Ag_Hf in ordered Hf0.5Zr0.5O2 (space group #7) (polar orthorhombic phase, Hf and Zr in alternate (001) planes, charge 0, spin 1/2, about C1 symmetry, nucleus: Hf with 8 O at 2.04 to 2.69 Å, 2.69 Å from the atom with the most spin) was studied in PBEsol on HSE06 geometries, where its net spin on the atom (in its Voronoi cell) equals -0.006 electrons.
A gain peak (mostly the C-H stretch of CH3 bonded to N; the lower in wavenumber of 2 such) in the infrared difference spectrum (after less before, reacting groups only, field normal to the surface, 20 cm-1 line width) of the step SiMe3(NMe2) → SiMe3* + NMe2* on p(2×2)-O on Ru(0001) at a quarter monolayer in hcp hollows (cell area 1.0 nm²) was studied in r2SCAN+rVV10 (remark: not checked against measurements; the product may have lower forms), where its infrared intensity gained (per cell, as that of one line of the same height) equals 5.3 km/mol.
grain-boundary diffusion of F in the Σ9 (114)[1-10] symmetric tilt boundary of bcc Mo was studied in PBEsol (remark: the same calculation in r2SCAN missed its lab check), where its migration barrier of the interstitial F (along [1-10]) equals 0.77 eV and its migration barrier of the interstitial F (along [22-1]) equals 3.04 eV.
V_O-Ge_Zr in monoclinic ZrO2 (charge +1, spin 1/2, on the O site with 3 Zr at a mean 2.09 Å, about C1 symmetry, nucleus: O with 1 Ge at 1.82 Å and 2 Zr at 2.07 to 2.18 Å, 1.82 Å from the atom with the most spin) was studied in HSE06 (remark: this charge is never the stable one), where its principal ¹⁷O hyperfine value (smallest in size) equals -31.0 MHz, its principal ¹⁷O hyperfine value (middle in size) equals -31.3 MHz, its principal ¹⁷O hyperfine value (largest in size) equals -67.3 MHz and its core-polarization part of the isotropic ¹⁷O hyperfine coupling equals 9.18 MHz.
As_Ge-As_Ge in diamond-cubic Ge (minimum-energy configuration at every charge state) was studied in r2SCAN (remark: the pair may not be bound), where its lowest principal value of the elastic dipole (positive if it expands the crystal) (charge +1, Fermi level at the valence band top) equals 1.1 eV, its middle principal value of the elastic dipole (positive if it expands the crystal) (charge +1, Fermi level at the valence band top) equals 1.1 eV and its highest principal value of the elastic dipole (positive if it expands the crystal) (charge +1, Fermi level at the valence band top) equals 9.5 eV.
Within HSE06 (relaxed in HSE06), self-trapped holes (a peroxide at charge +2) in amorphous Ga-Zn oxide (Ga:Zn = 1:1) (E_F at the bottom of the conduction band, pristine film as reference) (remark: a learned potential made the glass; not checked against measurements, and a related check on crystals missed) is found to have a standard deviation over sites at the top of the valence band of the formation energy (charge +2) of 0.48 eV and a standard deviation over sites at the top of the valence band of the formation energy (charge +1) of 0.27 eV.
An N atom (in C4H13HfN2O; bonded to 2 C and Hf, and to Hf of the surface) of the adsorbed product of the step O-Hf(NMe2)3* + H2O → O-Hf(NMe2)2(OH)* + HNMe2 (earlier: Hf(NMe2)4 binds at O-H and loses NMe2 as HNMe2) on a-HfO2 with OH coverage of 6.7 nm⁻² (areal coverage of 0.84 per square nanometer) was studied in r2SCAN ΔSCF on r2SCAN+rVV10 geometries (remark: its lab check passed, but had no case like this; one small patch, and a learned potential made the glass; the product may have lower forms), where its core-level N 1s binding energy (from the vacuum level of the adsorbate-free surface, calibrated to one measured line) equals 402.52 eV.
Within PW6B95-D3(BJ)//ωB97X-D3(BJ), the ligand-exchange channel of the gas-phase RhCl3 + SiH3N(CH3)2 reaction leading to Rh(N(CH3)2)Cl2 + SiH3Cl (remark: not checked against measurements; the saddle lies below the separated products; a ground state's spin is unsure; part of the path wasn't followed, so the barrier may be higher) is found to have a transition-state enthalpy at 298 K (relative to the separated reactants, singlet path) of -113.0 kJ/mol.
Nb_La in rhombohedral AlLaO3 was studied in HSE06, where its distance from the Nb atom to its nearest neighbour, O (charge +2) equals 1.99 Å, its displacement of the Nb atom from the lattice site (charge +2) equals 0.57 Å, its distance from the Nb atom to its nearest neighbour, O (charge +1) equals 2.07 Å, its displacement of the Nb atom from the lattice site (charge +1) equals 0.81 Å, its distance from the Nb atom to its nearest neighbour, O (charge 0) equals 2.10 Å and its displacement of the Nb atom from the lattice site (charge 0) equals 0.78 Å.
C-doped BAs (F-43m, 3.12% of As sites substituted, 1.1×10²¹ cm⁻³) (neutral dopants on a regular lattice, r2SCAN cell of the dopant-free crystal, SOC off) was studied in r2SCAN (remark: not checked against measurements), where its calculated band gap of the undoped host equals 1.368 eV.
Within r2SCAN, a Zn atom (bonded to 5 O; 2.41 Å from the defect) at interstitial H (charge -1; as a hydroxyl; nearest metals Zn at 2.4 Å, Ga at 2.4 Å, In at 2.6 Å, In at 2.8 Å and Zn at 3.0 Å) in amorphous InGaZnO_x (In/Ga/Zn molar ratio 2/1/3) (remark: such values missed their lab check; a learned potential made the glass; metals trap two of the electrons, and in HSE06 such forms are almost never as stable as charge +1; the sign means little, as η is near 1) is found to have a quadrupole coupling C_Q of ⁶⁷Zn of -24.9 MHz and a field-gradient asymmetry η of 1.
a C dangling bond (backed by three Si, a C adatom over a second-layer C) with B in place of the C near the interface of SiO2 on the polar faces of 4H-SiC (0.4 Å into the amorphous SiO2 from interface 1, the Si face (0001) of 4H-SiC against SiO2) was studied in HSE06 (remark: one site in one model), where its net spin moment (charge state -1) equals 1 μB, its length of the B atom's shortest bond, to Si (charge state -1) equals 2.096 Å, its intrinsic atomic orbital (IAO) charge of the B atom (charge state -1) equals -0.68 e and its largest Hirshfeld spin of one atom, on B (charge state -1) equals 0.68 μB.
Mg_Si-B_C in 4H-SiC (4H polytype, charge -2, spin 1/2, on the quasi-cubic site of C and the quasi-cubic site of Si, about C3v symmetry, nucleus: B with 3 Si at 1.89 to 1.90 Å and 1 Mg at 2.21 Å, part of the defect and with the most spin) was studied in r2SCAN on HSE06 geometries, where its quadrupole coupling eQVzz/h of ¹¹B equals 2.29 MHz and its net spin on the atom (in its Voronoi cell) equals 0.532 electrons.
Within DD-r2SCAN, Se_Si-Se_Si in diamond cubic Si (minimum-energy configuration at every charge state) is found to have a lowest principal value of the elastic dipole (positive if it expands the crystal) (charge 0) of 4.1 eV, a middle principal value of the elastic dipole (positive if it expands the crystal) (charge 0) of 4.1 eV and a highest principal value of the elastic dipole (positive if it expands the crystal) (charge 0) of 8.3 eV.
In2O3 (Ia-3) with Mo on 3.12% of the In sites (9.5×10²⁰ cm⁻³) (periodic array of neutral dopants, site beside 6 O, at the undoped r2SCAN lattice, site symmetry -3, no spin-orbit coupling) was studied in LAK on r2SCAN geometries (remark: not checked against measurements; another form is close in energy, and other methods may prefer it; dopant states pin the Fermi level, so the carrier count is an estimate), where its Fermi level above the conduction band edge (undoped host with as many electrons in rigid bands) equals 0.359 eV and its density of states at the Fermi level (undoped host with as many electrons in rigid bands) equals 5.3e+20 per eV per cm³.
Within HSE06, fluorine incorporated in place of oxygen in an amorphous oxide of In, Ga and Zn in the atomic ratio 5:1:3 (O site, originally CN = 4 with r(Zn–O) = 1.91, 1.98 Å and r(In–O) = 2.29, 2.50 Å) (remark: a learned potential made the glass; not checked against measurements; one site in one model; includes a lasting rearrangement of the glass) is found to have a Fermi level, counted upwards from the conduction band minimum, at which the ion takes two electrons and parts into a neutral O vacancy and a distant ion (charge +1) of 1.36 eV.